{"formula": "K2TlTaSe4", "sg": "I-42m", "case": "-3.6% biaxial strain in the (001) plane, other dimensions held", "xc": "r²SCAN", "min. optical phonon freq. at Γ (imag. as negative) [1/cm]": 41.70, "direction-averaged optical dielectric constant": 5.334, "n_avg (long-wavelength limit, mean over directions)": 2.309, "double refraction (ne − no)": 0.355}
{"formula": "Zn2MgO3", "sg": "I4/mmm", "case": "(001) biaxial strain, ε = +1.6%", "xc": "r²SCAN", "cell parameter a [Å]": 3.057, "length of lattice vector c [Å]": 12.55, "density [g/cm^3]": 5.750, "avg. NN distance rNN [Å]": 2.088, "min. Zn–1NN distance [Å]": 2.098, "distance from zinc to the furthest atom in its first coordination sphere [Å]": 2.161}
{"formula": "AuGeTaO5", "sg": "C2/c", "case": "at the lattice parameters of AgGeTaO5", "xc": "r²SCAN+D3(BJ)-ATM", "direction-averaged optical dielectric constant": 4.857, "n_avg (long-wavelength limit, mean over directions)": 2.204}
{"formula": "CSe2 (carbon diselenide)", "sg": "Pa-3", "xc": "rVV10", "min. optical phonon freq. at Γ (imag. as negative) [1/cm]": 25.75}
{"formula": "InYLiCa", "sg": "F-43m", "case": "at the lattice parameters of CaLiScIn", "xc": "DFT-LDA", "D(E) averaged from about 0.2 eV below to about 0.2 eV above EF [states/eV per atom]": 0.654, "Fermi velocity averaged over the Fermi surface [10⁵ m/s]": 3.418}
{"formula": "Ni2CuAl", "sg": "I4/mmm", "xc": "GGA-PBEsol", "min. optical phonon freq. at Γ (imag. as negative) [1/cm]": 197.5, "phonon contribution to the basal-plane electrical resistivity at 300 K [uOhm cm]": 5.911, "c-axis ρe-ph at 300 K [uOhm cm]": 2.637, "electron-phonon coupling strength λ": 0.128, "electron mean free path (EMFP) at 300 K [nm]": 24.39}
{"formula": "Sn2Si3Ge5", "sg": "R3m", "case": "shear strain of +0.75% between the [0001] and [1-100] directions", "xc": "HSE", "calculated energy band gap [eV]": 0.37}
{"formula": "Zn3BeS2Se2", "sg": "Cmm2", "case": "(001) biaxial strain, ε = -1%", "xc": "HSE", "calculated smallest direct gap [eV]": 3.283}